DFT results

Compound; Space group; Case; Method; Remark; Result; experiment
MgZn6O7; Imm2, no. 44; (001) biaxial strain, ε = +1%; r2SCAN+D4; -; direction-averaged hole mass m_h (harmonic mean) 0.660 mₑ; -
MgCdSn2O6; R3, no. 146; at 5 GPa; DFT-PBEsol; -; direction-averaged hole mass m_h (harmonic mean) 2.134 mₑ; -
SnGe2O6; C2, no. 5; (010) biaxial strain, ε = +1%; DFT (LDA); doubtful: it relaxed to a cell whose proportions differ from the given one's by over 8%; "direction-averaged hole mass m_h (harmonic mean) 2.829 mₑ; strain energy 0.671 meV/atom; mean biaxial stress (tension positive) 0.823 GPa"; -
Li2NbSbO6; R-3; -; DFT-PBE; -; "direction-averaged hole mass m_h (harmonic mean) 2.165 mₑ; Voigt–Reuss–Hill shear modulus 98.35 GPa; VRH Young's modulus 240.3 GPa; elastic stiffness c11 266.3 GPa; elastic stiffness c12 54.02 GPa"; -
Pb2HfZrO6; P4/mmm, no. 123; -; DFT (r2SCAN); doubtful; direction-averaged hole mass m_h (harmonic mean) 1.640 mₑ; -
KBiHf2O6; Amm2, no. 38; -; DFT-PBEsol; -; direction-averaged hole mass m_h (harmonic mean) 1.730 mₑ; -
CdZnSSe; P3m1, no. 156; (0001) biaxial strain, ε = -1%; DFT-PBE; -; direction-averaged hole mass m_h (harmonic mean) 0.337 mₑ; -
lonsdaleite silicon; -; (10-10) biaxial strain, ε = +0.5%; DFT (LDA); doubtful: the gap is so narrow that the bands may be inverted; direction-averaged hole mass m_h (harmonic mean) 0.266 mₑ; unstrained Si (phase not stated): hole mass = 0.16 m_e (lowest hole mass)
SnSiO4; R-3m, no. 166; at 8 GPa; DFT-PBEsol; doubtful; direction-averaged hole mass m_h (harmonic mean) 3.733 mₑ; -
Al2B3N3P2; Cm; at 5 GPa; WC; -; direction-averaged hole mass m_h (harmonic mean) 0.447 mₑ; -
Si3GeO8; C2, no. 5; under +3.38% shear between [010] and [001]; SCAN; -; direction-averaged hole mass m_h (harmonic mean) 2.530 mₑ; -
perovskite cadmium metastannate; -; -; DFT (r2SCAN); -; direction-averaged hole mass m_h (harmonic mean) 1.931 mₑ; -
GeSn5N8; Pm, no. 6; -; DFT-PBE; doubtful: the gap is so narrow that the bands may be inverted; direction-averaged hole mass m_h (harmonic mean) 2.608 mₑ; -
vacancy-ordered double perovskite cesium tellurium chloride; Fm-3m, no. 225; -1.5% strain applied along the [110] axis; DFT-PBEsol; doubtful; direction-averaged hole mass m_h (harmonic mean) 1.999 mₑ; -
Bi3SbS6; R3m, no. 160; -; PBE+D3(BJ); -; direction-averaged hole mass m_h (harmonic mean) 0.339 mₑ; -
HfZr2SnO8; C222, no. 21; -; DFT-PBEsol; doubtful; direction-averaged hole mass m_h (harmonic mean) 2.595 mₑ; -
B2PN; -; sheet, +0.8% uniaxial strain along the shortest lattice vector; DFT-PBE; -; "direction-averaged hole mass m_h (harmonic mean) 0.314 mₑ; strain energy 1.054 meV/atom; uniaxial membrane stress (negative in compression) 1.290 N/m"; -
SrCaF4; R-3m, no. 166; -; DFT-PBE; -; direction-averaged hole mass m_h (harmonic mean) 3.528 mₑ; -
LuScGaAlO6; Cm; -; DFT-PBE; doubtful; direction-averaged hole mass m_h (harmonic mean) 2.770 mₑ; -
SiGe5N8; I-4, no. 82; (001) biaxial strain, ε = +1.5%; LAK; doubtful; direction-averaged hole mass m_h (harmonic mean) 1.551 mₑ; -
Mg2MnSe3; C2/m, no. 12; +2% (100) biaxial strain, out-of-plane dimension fixed; DFT-PBEsol; -; "direction-averaged hole mass m_h (harmonic mean) 0.507 mₑ; maximum atom-resolved spin moment 4.242 μ_B; strain energy 7.577 meV/atom; mean biaxial stress (tension positive) 2.991 GPa"; -
Y2Sc3Ga2N7; Imm2, no. 44; -; DFT-PBE; -; direction-averaged hole mass m_h (harmonic mean) 0.427 mₑ; -
Al6AsP2Sb3; Cm, no. 8; -; rSCAN; -; direction-averaged hole mass m_h (harmonic mean) 0.235 mₑ; -
yttrium niobate; P-4m2, no. 115; -; SCAN; -; direction-averaged hole mass m_h (harmonic mean) 1.384 mₑ; -